DFT results

At the DFT (PBEsol) level, Y2O2Se in P-3m1 (+2% uniaxial strain along [0001], other dimensions held) shows a hole mass (harmonic mean over directions) of 0.593 m_e, an energy relative to the unstrained cell of 4.199 meV/atom and a uniaxial stress, positive in tension of 3.943 GPa.

At the DFT-LDA level, cubic RbCaBr₃ shows a hole mass (harmonic mean over directions) of 1.239 m_e.